DFT results

At the ωB97X-D3(BJ) level, the transition state for the gas-phase ligand-exchange reaction WOCl₄ + Ga(CH₃)₃ → WO(CH₃)Cl₃ + Ga(CH₃)₂Cl (singlet pathway, elementary step 2 of 2) shows a length of the W–Cl bond that is cleaved in the reaction of 2.71 angstrom, a W-Cl MBO (bond broken on reaction) of 0.39, a length of the Ga–C bond that is cleaved in the reaction of 2.54 angstrom, a Ga-C MBO (bond broken on reaction) of 0.15, a separation of the tungsten and carbon atoms between which the reaction forms a bond of 2.25 angstrom and a Mayer bond order (MBO) of the W–C bond created during the reaction of 0.89. At the HSE06 level, an O vacancy near the interface of SiO₂ deposited on the polar faces of Al₀.₂₅Ga₀.₇₅N (4.1 Å into amorphous SiO₂ from interface 2 (N face, (0001̄), of Al₀.₂₅Ga₀.₇₅N), site bonded to 2 Si) (remark: one site in one model; a metastable level; this method missed its lab check) shows a (+1/0) charge transition level above the VBM of amorphous SiO₂ of 1.87 eV and an EC − Et (+1/0, a-SiO₂) of 5.60 eV. According to r2SCAN+rVV10, Ag/RuAl(110) (single adatom, bare surface) (remark: this method missed its lab check on metal adatoms; the program warned about an electronic state; the slab's magnetism may be an artefact) has an atomic adsorption energy with respect to the isolated atom (negative means binding) of -2.777 eV. According to PBEsol on rescaled r2SCAN geometries, an additional B atom in a-TiN (average over simulation cells, zero-point energy not included) (remark: not checked against measurements; an unconverged hop may be higher; for H in metallic glasses such barriers are mostly above the measured ones; a learned potential made the glass) has a permeation activation energy per atom, referred to the α-rhombohedral B reference state of 2.13 eV. At the HSE06 level, the Al-W pair (AlHf–WHf) in baddeleyite-type hafnia (charge -1, spin 1, about C1 symmetry, nucleus: O with 2 Hf at 2.04 to 2.11 Å and 1 W at 2.08 Å, 2.08 Å from the atom with the most spin) shows an oxygen-17 hyperfine interaction tensor eigenvalue closest to zero of 2.83 MHz, an intermediate-magnitude principal value of the ¹⁷O hyperfine tensor of -3.97 MHz, a ¹⁷O principal hyperfine coupling constant (largest in magnitude) of 7.04 MHz and an A_iso^core(¹⁷O) of 2.28 MHz. According to HSE06, a near-interface V_O–N defect in the Al₂SiO₅/GaN(0001) stack (amorphous Al₂SiO₅ on GaN(0001) (Ga face), interface no. 1, 0.8 Å from the interface into the Al₂SiO₅) (remark: one site in one model) has a net spin magnetic moment in charge state -1 of 0.00 μB, a shortest bond length of the N atom, to Al, charge state -1 of 1.778 angstrom and an IAO charge on the nitrogen atom (q = -1) of -1.09 e. According to r2SCAN+rVV10, initially bare wurtzite ZnO(10-10), after adsorbing 11.9 H per nm² (1.34 nm² cell) (remark: a rebuilt layer, which a real surface needn't reach; from a provisional projection) has a ⟨ICOHP⟩ of intact O–Zn back bonds before modification (lifted surface O bearing 1 added H) of -2.42 eV and an ICOHP_avg of retained O–Zn back bonds following the modification step (lifted surface O coordinated by 1 introduced H) of -2.08 eV. At the HISS level, an O vacancy holding one H in amorphous In-Sn-Zn oxide (In:Sn:Zn = 4:1:1) (mean over sites, Fermi level at the conduction band minimum, against ½O2 and ½H2) (remark: a learned potential made the glass; not checked against measurements; some of its traps are shallow in r2SCAN, and may ionise in a larger cell; at some sites another trap is over 1 eV lower) shows a ΔEf (charge -1) of 4.77 eV. At the r2SCAN-D4/SMD//B3LYP-D4 level, wet-chemical oxidation of the Ge-Ge bond in the germanium model cluster GeH(GeH₃)₂-GeH₃ by aqueous H₂O₂ containing HF (3 extra waters included explicitly, relative to the preassociated etchant at 1 M, single-step oxidation path) (remark: this method missed its lab check; B3LYP-D4 and ωB97M-V disagree, so the saddle may be misplaced; ωB97M-V's barriers for Ge and SiGe are far above those from measured etch rates) shows a maximum Gibbs energy rise from the reactants or any minimum to a later transition state at 25 °C of 96.7 kJ mol⁻¹ and a log₁₀(k_TST/s⁻¹) per bond (25 °C, [preassociated etchant] = 1 M) of -4.1. At the HSE06 level, S on O's site next to a vacancy of Ga in β-Ga2O3 (space group C2/m) (charge 0, spin 1/2, on the Ga site with 4 O at a mean 1.84 Å and the O site with 3 Ga at a mean 1.87 Å, about C1 symmetry) (remark: a lower, rearranged state exists) shows a net unpaired spin on all gallium atoms combined of 0.03 electrons, a net unpaired spin on all oxygen atoms combined of 0.41 electrons and a net unpaired spin on all sulfur atoms combined of 0.56 electrons. According to B3LYP-D4/C-PCM, the aqueous cleavage of the Ga-O bond of Ga(OH)2(H2O)-OSn(OH)3 (a cluster model of an oxide of In, Ga, Zn or Sn, such as IGZO or ITO) by HF2⁻ (3 further explicit waters, etchant at 1 mol/L, a path on which the metal first binds the new group) (remark: this method missed its lab check; the metal has fewer neighbors than in many solids, so may react far more easily than its film; the metal may hold too few waters; ωB97M-V's barriers on metals are below measured ones; forms with a further bridge, which can be much lower, were left out) has a free-energy increase ΔG at 25 °C between the two states identified by ωB97M-V as setting the barrier of 31.1 kJ mol⁻¹. At the PBE0-D3(BJ)//ωB97X-D3(BJ) level, the gas-phase ion-pair formation e⁻ + SbCl2(NHtBu) → SbCl(NHtBu)⁺ + Cl⁻ + e⁻ (remark: not checked against measurements) shows a thermochemical reaction threshold ΔE(0 K) of 6.72 eV. According to LC-ωPBE-D3(BJ)/SMD//B3LYP-D4, oxidation by aqueous peracetic acid (PAA) of the Ge–Ge bond in germanium modeled as a Ge(OH)F₂–GeH₃ cluster (explicit solvation by 3 extra waters, 1 molar etchant, oxidation in more than one elementary step) (remark: this method missed its lab check; no saddle was found, so a constrained structure stands in for it) has a free energy ΔG at 25 °C of the first activated complex, in which Ge-O forms as Ge-Ge breaks, taking the separated reactants as zero of 35.2 kJ mol⁻¹. At the r2SCAN+rVV10 level, InMe3 adsorbed on Ge(111), with one Cl on each top Ge atom (intact molecule, surface coverage 0.80 nm^-2) shows a shortest nonbonded distance from In of the adsorbed species to Cl of the substrate surface of 3.61 angstrom. According to rev-vdW-DF2 on r2SCAN+rVV10 geometries, one Ar atom in glassy Ta₃N₅ (remark: not checked against measurements; a learned potential made the glass; in some cells a lower path may be missing, or what the saddle joins is unconfirmed, or the barrier is only a lower bound for its path, or counted from a lower form of the glass) has a median diffusion barrier over 5 cells (highest point on the lowest-barrier path through the glass, relative to the lowest-energy site) of 4.60 eV. According to HSE06 ΔSCF on r2SCAN+rVV10 geometries, a C atom (in a molecule with no bond to the surface; bonded to 3 H and N; one of 8 alike) of intact adsorbed Zr(NMe2)4 on trimethylsilylated α-cristobalite SiO₂(101) (2.4 OSiMe3/nm², 2.4 OH/nm²) (surface coverage 0.61 nm⁻²) (remark: its lab check passed, but had no case like this; one of several forms of this termination) has a C 1s BE (vs. E_vac of the adsorbate-free surface, one-point calibration to experiment) of 290.12 eV.